Calculated properties

L21 ScPd2Ga, r2SCAN structure by PBEsol + Boltzmann transport with a constant relaxation time (remark: the same calculation in r2SCAN missed its lab check on Hall coefficients for a constant mean free path; the lattice has imaginary phonons at 295 K in one or more functionals) -> ordinary Hall coefficient for ω_cτ ≪ 1 at 295 K (R_H < 0 for electrons) 0.472 ×10⁻¹⁰ m³/C
CaNiGeH in P4/nmm, r2SCAN structure by HSE06 + Boltzmann transport with a constant relaxation time (remark: the same calculation in r2SCAN missed its lab check on Hall coefficients for a constant mean free path; so anisotropic that a polycrystal's value can lie far from the mean) -> initial slope dρ_H/dB of the ordinary Hall resistivity for B ∥ a at 295 K (negative if electron-like) 1.76 ×10⁻¹⁰ m³/C, low-field ordinary Hall coefficient R_H at 295 K for B ∥ c -0.726 ×10⁻¹⁰ m³/C, direction-averaged ordinary low-field Hall coefficient R_H at 295 K (negative for electrons) 0.930 ×10⁻¹⁰ m³/C
β-molybdenum digermanide in I4/mmm, r2SCAN structure by PBEsol + Boltzmann transport with a constant mean free path (remark: the same calculation in r2SCAN missed its lab check; the mean Hall coefficient's sign depends on the scattering that is assumed) -> initial slope dρ_H/dB of the ordinary Hall resistivity for B ∥ a at 295 K (negative if electron-like) -17.3 ×10⁻¹⁰ m³/C, low-field ordinary Hall coefficient R_H at 295 K for B ∥ c 26.0 ×10⁻¹⁰ m³/C, direction-averaged ordinary low-field Hall coefficient R_H at 295 K (negative for electrons) -2.83 ×10⁻¹⁰ m³/C
RbGa7 in R-3m, r2SCAN structure by r2SCAN + Boltzmann transport with a constant relaxation time (remark: this method missed its lab check on Hall coefficients for a constant mean free path; a component's sign depends on the scattering that is assumed; so anisotropic that a polycrystal's value can lie far from the mean) -> initial slope dρ_H/dB of the ordinary Hall resistivity for B ∥ a at 295 K (negative if electron-like) -37.0 ×10⁻¹⁰ m³/C, low-field ordinary Hall coefficient R_H at 295 K for B ∥ c 23.4 ×10⁻¹⁰ m³/C, direction-averaged ordinary low-field Hall coefficient R_H at 295 K (negative for electrons) -16.8 ×10⁻¹⁰ m³/C
Mg5In2 in Ibam, r2SCAN structure, axes c < a < b by PBEsol + Boltzmann transport with a constant mean free path (remark: the same calculation in r2SCAN missed its lab check) -> initial slope dρ_H/dB of the ordinary Hall resistivity for B ∥ a at 295 K (negative if electron-like) -1.51 ×10⁻¹⁰ m³/C, initial slope dρ_H/dB of the ordinary Hall resistivity for B ∥ b at 295 K (negative if electron-like) -0.390 ×10⁻¹⁰ m³/C, low-field ordinary Hall coefficient R_H at 295 K for B ∥ c 0.253 ×10⁻¹⁰ m³/C, direction-averaged ordinary low-field Hall coefficient R_H at 295 K (negative for electrons) -0.549 ×10⁻¹⁰ m³/C
C14 Laves phase Li2Ca in P63/mmc, r2SCAN structure by r2SCAN + Boltzmann transport with a constant mean free path (remark: this method missed its lab check; a component's sign depends on the scattering that is assumed; the bands' parts of the mean Hall coefficient nearly cancel, so unequal scattering could change even its sign) -> initial slope dρ_H/dB of the ordinary Hall resistivity for B ∥ a at 295 K (negative if electron-like) 0.373 ×10⁻¹⁰ m³/C, low-field ordinary Hall coefficient R_H at 295 K for B ∥ c -1.81 ×10⁻¹⁰ m³/C, direction-averaged ordinary low-field Hall coefficient R_H at 295 K (negative for electrons) -0.356 ×10⁻¹⁰ m³/C
AlB2-type ZrB2 in P6/mmm, r2SCAN structure by PBEsol + Boltzmann transport with a constant mean free path (remark: the same calculation in r2SCAN missed its lab check) -> initial slope dρ_H/dB of the ordinary Hall resistivity for B ∥ a at 295 K (negative if electron-like) -20.0 ×10⁻¹⁰ m³/C, low-field ordinary Hall coefficient R_H at 295 K for B ∥ c -12.9 ×10⁻¹⁰ m³/C, direction-averaged ordinary low-field Hall coefficient R_H at 295 K (negative for electrons) -17.6 ×10⁻¹⁰ m³/C
In in I4/mmm, r2SCAN structure by HSE06 + Boltzmann transport with a constant relaxation time (remark: the same calculation in r2SCAN missed its lab check on Hall coefficients for a constant mean free path; the mean Hall coefficient's sign depends on the scattering that is assumed) -> initial slope dρ_H/dB of the ordinary Hall resistivity for B ∥ a at 295 K (negative if electron-like) -0.409 ×10⁻¹⁰ m³/C, low-field ordinary Hall coefficient R_H at 295 K for B ∥ c 0.261 ×10⁻¹⁰ m³/C, direction-averaged ordinary low-field Hall coefficient R_H at 295 K (negative for electrons) -0.186 ×10⁻¹⁰ m³/C
Y3Ag3Ga8 in Immm, r2SCAN structure, axes a < b < c by r2SCAN + Boltzmann transport with a constant relaxation time (remark: this method missed its lab check on Hall coefficients for a constant mean free path) -> initial slope dρ_H/dB of the ordinary Hall resistivity for B ∥ a at 295 K (negative if electron-like) -15.2 ×10⁻¹⁰ m³/C, initial slope dρ_H/dB of the ordinary Hall resistivity for B ∥ b at 295 K (negative if electron-like) -5.76 ×10⁻¹⁰ m³/C, low-field ordinary Hall coefficient R_H at 295 K for B ∥ c -15.4 ×10⁻¹⁰ m³/C, direction-averaged ordinary low-field Hall coefficient R_H at 295 K (negative for electrons) -12.1 ×10⁻¹⁰ m³/C
lanthanum tritelluride in Cmcm, r2SCAN structure, axes a < c < b by HSE06 + Boltzmann transport with a constant mean free path (remark: the same calculation in r2SCAN missed its lab check; without dispersion, so weakly bound layers or chains may lie too far apart; may not be converged; so anisotropic that a polycrystal's value can lie far from the mean; numerically unsure, as it hardly conducts in one direction) -> initial slope dρ_H/dB of the ordinary Hall resistivity for B ∥ a at 295 K (negative if electron-like) -5.86 ×10⁻¹⁰ m³/C, initial slope dρ_H/dB of the ordinary Hall resistivity for B ∥ b at 295 K (negative if electron-like) 0.023 ×10⁻¹⁰ m³/C, low-field ordinary Hall coefficient R_H at 295 K for B ∥ c -6.11 ×10⁻¹⁰ m³/C, direction-averaged ordinary low-field Hall coefficient R_H at 295 K (negative for electrons) -3.98 ×10⁻¹⁰ m³/C
Ta3Sb in Pm-3n, r2SCAN structure by LAK + Boltzmann transport with a constant mean free path (remark: the same calculation in r2SCAN missed its lab check) -> ordinary Hall coefficient for ω_cτ ≪ 1 at 295 K (R_H < 0 for electrons) 7.04 ×10⁻¹⁰ m³/C
ZrGeSb in P4/nmm, r2SCAN structure by HSE06 + Boltzmann transport with a constant mean free path (remark: the same calculation in r2SCAN missed its lab check; a component's sign depends on the scattering that is assumed; so anisotropic that a polycrystal's value can lie far from the mean) -> initial slope dρ_H/dB of the ordinary Hall resistivity for B ∥ a at 295 K (negative if electron-like) 3.70 ×10⁻¹⁰ m³/C, low-field ordinary Hall coefficient R_H at 295 K for B ∥ c 3.93 ×10⁻¹⁰ m³/C, direction-averaged ordinary low-field Hall coefficient R_H at 295 K (negative for electrons) 3.78 ×10⁻¹⁰ m³/C
YNi4As2 in P42/mnm, r2SCAN structure by PBEsol + Boltzmann transport with a constant relaxation time (remark: the same calculation in r2SCAN missed its lab check on Hall coefficients for a constant mean free path; a component's sign depends on the scattering that is assumed) -> initial slope dρ_H/dB of the ordinary Hall resistivity for B ∥ a at 295 K (negative if electron-like) 2.20 ×10⁻¹⁰ m³/C, low-field ordinary Hall coefficient R_H at 295 K for B ∥ c 7.66 ×10⁻¹⁰ m³/C, direction-averaged ordinary low-field Hall coefficient R_H at 295 K (negative for electrons) 4.02 ×10⁻¹⁰ m³/C
Mg3Pt in P63/mmc, r2SCAN structure by HSE06 + Boltzmann transport with a constant relaxation time (remark: the same calculation in r2SCAN missed its lab check on Hall coefficients for a constant mean free path; a component's sign depends on the scattering that is assumed) -> initial slope dρ_H/dB of the ordinary Hall resistivity for B ∥ a at 295 K (negative if electron-like) 0.659 ×10⁻¹⁰ m³/C, low-field ordinary Hall coefficient R_H at 295 K for B ∥ c 2.16 ×10⁻¹⁰ m³/C, direction-averaged ordinary low-field Hall coefficient R_H at 295 K (negative for electrons) 1.16 ×10⁻¹⁰ m³/C
Ca7Tl3N2 in Cmmm, r2SCAN structure, axes c < a < b by HSE06 + Boltzmann transport with a constant mean free path (remark: the same calculation in r2SCAN missed its lab check; a component's sign depends on the scattering that is assumed; may not be converged; so anisotropic that a polycrystal's value can lie far from the mean) -> initial slope dρ_H/dB of the ordinary Hall resistivity for B ∥ a at 295 K (negative if electron-like) -0.355 ×10⁻¹⁰ m³/C, initial slope dρ_H/dB of the ordinary Hall resistivity for B ∥ b at 295 K (negative if electron-like) 0.415 ×10⁻¹⁰ m³/C, low-field ordinary Hall coefficient R_H at 295 K for B ∥ c 15.2 ×10⁻¹⁰ m³/C, direction-averaged ordinary low-field Hall coefficient R_H at 295 K (negative for electrons) 5.09 ×10⁻¹⁰ m³/C
LuNi4B in P6/mmm, r2SCAN structure by PBEsol + Boltzmann transport with a constant mean free path (remark: the same calculation in r2SCAN missed its lab check; a component's sign depends on the scattering that is assumed; so anisotropic that a polycrystal's value can lie far from the mean) -> initial slope dρ_H/dB of the ordinary Hall resistivity for B ∥ a at 295 K (negative if electron-like) -0.296 ×10⁻¹⁰ m³/C, low-field ordinary Hall coefficient R_H at 295 K for B ∥ c 1.87 ×10⁻¹⁰ m³/C, direction-averaged ordinary low-field Hall coefficient R_H at 295 K (negative for electrons) 0.427 ×10⁻¹⁰ m³/C